| compound | space group | system | theory | remark | result |
|---|---|---|---|---|---|
| NiCu3 | Pmmm | (110) slab, 8.3 Å film | PET-OMat-S (machine-learned potential) | - | surface energy 1.58 J/m2 |
| TiSi3C4 | P3m1 | (11-20) surface, 6.3 Å film | DFT-r2SCAN | - | ionization energy 5.04 eV |
| BP | - | (10-10) film, about 8 Å thick, with Al for the outermost B | DFT-PBE | - | work function 4.12 eV |
| Zn2GaAl3O8 | R-3m | - | DFT-PBEsol | - | formation energy -2.49 eV/atom |
| NaInSe2 | R-3m | neutral point defect Cu_i, 28-atom cell | DFT-PBEsol | - | largest shift of a host atom 0.679 Å |
| In2GaTe4 | P3m1 | - | DFT (LDA) | - | density of states within about 0.2 eV of the Fermi level 0.447 states/eV per atom |
| Fe2CoNi | Imm2 | (100) slab, 7.4 Å film | DFT-PBE | - | density of states within about 0.2 eV of the Fermi level 0.910 states/eV per atom; spin polarisation near the Fermi level -71.00 %; largest spin moment on one atom 2.893 μB |
| NiCu | C2/m | (100) slab, 4.0 Å film | revPBE | doubtful: it includes the strain energy of another functional's geometry | surface energy 1.72 J/m2 |
| Li3NbTe3S | R3m | - | DFT-PBE | - | volume 33.9 Å³/atom |
| cesium hexabromoselenate | Fm-3m | (111) slab, 12.3 Å film | PET-MAD-S 1.6 (machine-learned potential) | - | surface energy 0.08 J/m2 |
| Hf3ZrO8 | Pmm2 | neutral point defect Va_Hf (site 1 of 2), 24-atom cell, from the pure elements | SevenNet-l3i5 (machine-learned potential) | - | formation energy 15.98 eV |
| Ti2N2O | Cc | - | DFT-PBEsol | - | calculated widest gap near the Fermi level 1.390 eV; calculated gap between filled and empty levels 1.390 eV |